Formula, Space group, Method, Average bond length from Y to its 12 closest atoms [angstrom], Average bond length from Ce to its 12 closest atoms [angstrom]
cerium yttrium rhodium phosphide CeY3Rh4P4, No. 5, r²SCAN, 3.058, 3.062